At the PBEsol level, a (110)-cut slab of MgSiN2 (magnesium silicon nitride) (slab thickness of about 10 Å, surface indexed in the ordered cell) shows an ionization energy of 5.36 eV.
According to PBE, the (010) facet of TiSi (titanium monosilicide) in No. 65 (6.2 Å thick film) (remark: doubtful: it includes the strain energy of another functional's geometry) has a γ_surf of 1.11 J m⁻².